Calculated properties

trirutile ZnTa2O6 by BLYP -> a-axis length 4.838 Å, c 9.336 Å
NbIr in P4/mmm by r2SCAN+rVV10 -> cohesion energy 7.77 eV per atom